zinc-blende MgSe (F-43m), Li on Mg's site, in the growth that favours it most; r²SCAN+rVV10 with HSE06 band edges (remark: further charges may be stable); formation energy with Fermi level in mid gap 0.39 eV